DFT results

When intermetallic Sr6NiZn in Amm2, no. 38 is calculated with DFT-r2SCAN, the site moments (Ni) is 0.07 μB. When intermetallic TiCo2Cu in P4/mmm, no. 123 is calculated with DFT-r2SCAN, the site moments (Ti) is -0.50 μB and the site moments (Co) is 0.91 μB. We ran r2SCAN+rVV10 on the rubidium lithium protactinium chloride RbLiPaCl6 in P-31c, no. 163 and found that its site moments (Pa) is 0.93 μB. When EuSnF7 in P21/c is calculated with DFT-r2SCAN, the site moments (Eu) is 5.87 μB. We ran DFT-r2SCAN on intermetallic NiPd7Cu4 in P-1, no. 2 and found that its site moments (Ni) is 1.20 μB. When the silver plutonium chloride Ag2PuCl6 in P21/c, no. 14 is calculated with r2SCAN+rVV10, the site moments (Ag) is -0.03 μB and the site moments (Pu) is 3.96 μB. When intermetallic Ta4FePt in P4/mcc, no. 124 is calculated with DFT-r2SCAN, the site moments (Ta) is -0.08 μB, the site moments (Fe) is 1.38 μB and the site moments (Pt) is -0.03 μB. We ran r2SCAN+U on the cerium uranium oxide Ce2U3O10 in P-1, no. 2 and found that its site moments (Ce) is 0.55 μB. We ran DFT-r2SCAN on MnCuGaAl in Pmmm and found that its site moments (Mn) is 3.20 μB, its site moments (Cu) is -0.04 μB, its site moments (Ga) is -0.09 μB and its site moments (Al) is -0.09 μB. When intermetallic Eu3Rh4Al12 in P63/mmc, no. 194 is calculated with DFT-r2SCAN, the site moments (Eu) is 6.75 μB. When the cesium strontium cobalt fluoride Cs2SrCoF6 in Fm-3m, no. 225 is calculated with r2SCAN+U, the site moments (Co) is 2.67 μB. We ran DFT-r2SCAN on the barium strontium platinum oxide BaSr2PtO6 in P21/c, no. 14 and found that its site moments (Pt) is 0.63 μB. We ran DFT-r2SCAN on intermetallic TiFe3 in Fm-3m, no. 225 and found that its site moments (Ti) is -0.99 μB. We ran DFT-r2SCAN on FeNiPd in C2/m and found that its site moments (Fe) is 3.21 μB, its site moments (Ni) is 0.81 μB and its site moments (Pd) is 0.26 μB. We ran r2SCAN+U on the indium neptunium chloride In3NpCl7 in Cm, no. 8 and found that its site moments (Np) is 2.91 μB. We ran DFT-r2SCAN on the manganese palladium phosphide MnPdP in P4/nmm, no. 129 and found that its site moments (Mn) is 2.18 μB, its site moments (Pd) is -0.05 μB and its site moments (P) is -0.14 μB. We ran r2SCAN+U on AlCrAsO6 in P-31c, no. 163 and found that its site moments (Cr) is 2.16 μB and its site moments (O) is -0.10 μB. When V3CoRu2 in P4/mmm is calculated with DFT-r2SCAN, the site moments (Co) is 1.58 μB and the site moments (Ru) is -0.06 μB. When the yttrium scandium sulfide YSc2S in R3m, no. 160 is calculated with DFT-r2SCAN, the site moments (Y) is 0.34 μB. We ran r2SCAN+U on the potassium magnesium chromium fluoride K2MgCrF6 in I4/mmm, no. 139 and found that its site moments (Cr) is 3.12 μB. When intermetallic CaLa12In3 in P4/mmm, no. 123 is calculated with DFT-r2SCAN, the site moments (Ca) is 0.07 μB. When Am2(CN2)Cl2 in C2/m is calculated with DFT-r2SCAN, the site moments (Am) is 6.29 μB. When Hf4Cu2O in Fd-3m is calculated with DFT-r2SCAN, the site moments (Cu) is 0.05 μB. We ran DFT-r2SCAN on intermetallic Y3MnGa3 in C2/m, no. 12 and found that its site moments (Mn) is 3.76 μB. When NaPu3Br8 in R-3m is calculated with r2SCAN+rVV10, the site moments (Pu) is 5.30 μB. We ran r2SCAN+U on the potassium vanadium molybdenum oxide KVMo2O8 in C2/c, no. 15 and found that its site moments (V) is 1.48 μB and its site moments (Mo) is 0.04 μB. When the lanthanum chromium manganese carbide LaCrMnC2 in I-4m2, no. 119 is calculated with DFT-r2SCAN, the site moments (La) is -0.07 μB, the site moments (Cr) is -0.99 μB and the site moments (Mn) is 2.26 μB. We ran DFT-r2SCAN on YSc5Al3 in P63/mcm and found that its site moments (Y) is 0.19 μB and its site moments (Al) is -0.03 μB. When C12H34Gd2N2O26P4 in P-1 is calculated with r2SCAN+rVV10, the site moments (Gd) is 6.87 μB. When the potassium copper vanadium chloride K2CuVCl6 in C2, no. 5 is calculated with r2SCAN+U+rVV10, the site moments (Cu) is -0.08 μB and the site moments (V) is 1.81 μB. We ran DFT-r2SCAN on intermetallic Pd12Pt3Au in P4/mmm, no. 123 and found that its site moments (Au) is 0.05 μB. When Zr4Co3Ru in Pmmm is calculated with DFT-r2SCAN, the site moments (Ru) is 0.14 μB.